Simulation summary

[TM] In5NP2Sb2 (No. 8): DOS near EF (about ±0.4 eV) = 0.118 states/eV per atom
[r²SCAN+SOC] (1 0 0)-oriented Cu2PdSc2 surface (No. 139), 9.9 Å film: theoretical electronic band gap = 0.00 eV
[LDA] Sn2GeTe3Se (No. 8): incompressibility = 39 GPa
[PBEsol] AgZr2Hf, (110)-oriented slab, about 9 Å thick, with Ti for the outermost Zr: DOS near EF (about ±0.2 eV) = 1.190 states/eV per atom, spin polarisation of the electronic states near the Fermi level = 37.91 %, maximum local spin moment = 0.997 μ_B